DFT results

formula  symmetry  system  method  remark  result
PbRbCsCl₆  F4̄3m, #216  -  rSCAN  -  calculated smallest direct gap 1.590 eV
BaCsI₃  Pnma, #62  -  HSE06@PBE  -  calculated smallest direct gap 4.713 eV
SnCdSe2  R-3m  on the lattice of SnHgSe2  r²SCAN  doubtful  DOS within ~0.2 eV of EF 0.045 states/eV per atom
AlGa₂Sb₃  P3m1, #156  -  r²SCAN  -  calculated smallest direct gap 0.606 eV